DFT results

Q: What does DFT (LDA) give for the (001) surface of TaW6 [C2/m] (21.1 Å film)?
A: The E_vac − EF is 4.36 eV.

Q: What does optB88-vdW give for a (11-20)-oriented surface of rhombohedral NbSiC2 [R3m, No. 160] (9.6 Å film)?
A: The density of states within about 0.2 eV of the Fermi energy is 0.330 states/eV per atom.

Task: estimate the DFT-PBEsol result for a (11-20)-oriented surface of rhombohedral Hg2SeTe [R3m, No. 160] (9.0 Å film).
Answer: electron affinity 4.50 eV

Q: What does DFT-r2SCAN give for the (010) surface of AgAl3 [R-3m] (8.7 Å film) (remark: doubtful: it includes the strain energy of another functional's geometry)?
A: The surface energy per unit area is 0.98 J m-2.

Q: What does DFT-PBE give for a (11-20)-oriented surface of rhombohedral CoAuTl2Al2 [R-3m, No. 166] (4.2 Å film)?
A: The E_vac − EF is 4.23 eV.

Q: What does DFT-PBE give for a nanosheet of MoWP2Br2?
A: The computed bandgap energy is 0.29 eV.

Task: estimate the PET-MAD-S 1.6 (machine-learned potential) result for monoclinic HfSi2N4 [Cc, No. 9].
Answer: average volume per atom 10.7 Å³ per atom

Q: What does PBE+D3(BJ) give for a substitutional N dopant in a sheet of C (1 in 32) (remark: doubtful: it includes the strain energy of another functional's geometry)?
A: The substitutional energy is 0.62 eV.